Calculated properties

* CuNbF₆ (P3̄1c): r²SCAN shortest Nb–F bond length 1.92 Å, shortest Cu–F bond length 2.14 Å
* YZn₃Si (I4mm): r²SCAN shortest Zn–Si bond length 2.36 Å, smallest zinc–zinc separation d_min 2.49 Å, shortest Y–Si bond length 3.04 Å
* KIr₂As₂ (I4/mmm): r²SCAN shortest Ir–As bond length 2.44 Å, shortest K–As bond length 3.45 Å
* CmHI₂ (R3m): r²SCAN+rVV10 shortest Cm–H bond length 2.34 Å, shortest Cm–I bond length 3.17 Å
* RaSrCo₂O₆ (Amm2): r²SCAN+U shortest Co–O bond length 1.87 Å, shortest Sr–O bond length 2.81 Å, shortest Ra–O bond length 2.82 Å
* TlLa(SO₃)₂ (C2/c): r²SCAN shortest S–O bond length 1.52 Å, shortest La–O bond length 2.45 Å, shortest Tl–O bond length 2.87 Å
* K₂MnSnBr₆ (R3̄): r²SCAN+U+rVV10 shortest Mn–Br bond length 2.68 Å, shortest Sn–Br bond length 2.94 Å, shortest K–Br bond length 3.24 Å
* Ag2MnCr2Se6 (C2/m): r²SCAN shortest Mn–Se bond length 2.50 Å, shortest Cr–Se bond length 2.52 Å, shortest Ag–Se bond length 2.68 Å
* Pd₂AgAl (P4/mmm): r²SCAN shortest Pd–Al bond length 2.57 Å, shortest Pd–Ag bond length 2.87 Å
* RbAgH₂ (I4̄2d): r²SCAN shortest Ag–H bond length 1.85 Å, shortest Rb–H bond length 3.02 Å
* Li3Pd4As (I4/mmm): r²SCAN shortest Li–Pd bond length 2.58 Å, shortest Pd–As bond length 2.59 Å
* CdRuTeO₆ (P3̄1c): r²SCAN shortest Te–O bond length 1.95 Å, shortest Ru–O bond length 1.99 Å, shortest Cd–O bond length 2.32 Å
* Ca2Pd3AgGe4 (P-4m2): r²SCAN shortest Pd–Ge bond length 2.45 Å, shortest Ag–Ge bond length 2.57 Å, shortest Ca–Ge bond length 3.29 Å
* Mn₂PuO₆ (Pnnm): r²SCAN+U shortest Pu–O bond length 1.86 Å, shortest Mn–O bond length 1.91 Å
* Ca₃AgIn₃ (C2/m): r²SCAN shortest Ag–In bond length 2.78 Å, smallest indium–indium separation d_min 2.99 Å, shortest Ca–Ag bond length 3.20 Å, shortest Ca–In bond length 3.27 Å
* Ce6Pd13Cd4 (Im-3m): r²SCAN shortest Pd–Cd bond length 2.77 Å, shortest Ce–Pd bond length 2.92 Å
* Sr3Zn4Ge4 (Immm): r²SCAN shortest Zn–Ge bond length 2.45 Å, shortest Sr–Ge bond length 3.31 Å, shortest Sr–Zn bond length 3.31 Å
* Ta₂Ru₆B (Fm3̄m): r²SCAN shortest Ru–B bond length 2.05 Å, shortest Ta–Ru bond length 2.79 Å
* Cu₂NiF₆ (C2/m): r²SCAN+U shortest Cu–F bond length 1.89 Å, shortest Ni–F bond length 1.99 Å
* Ti₄CoRh (P4/mmm): r²SCAN shortest Ti–Co bond length 2.60 Å, shortest Ti–Rh bond length 2.67 Å
* BaAu₂Zn (Pnma): r²SCAN shortest Au–Zn bond length 2.68 Å, shortest Ba–Au bond length 3.28 Å
* KLaSe₂ (P6₃/mmc): r²SCAN+rVV10 shortest La–Se bond length 3.02 Å, shortest K–Se bond length 3.35 Å
* Pd3Cu (P63/mmc): r²SCAN smallest palladium–palladium separation d_min 2.67 Å, shortest Pd–Cu bond length 2.70 Å
* RbKNp2Cl8 (P-1): r²SCAN+U shortest Np–Cl bond length 2.70 Å, shortest K–Cl bond length 3.07 Å, shortest Rb–Cl bond length 3.19 Å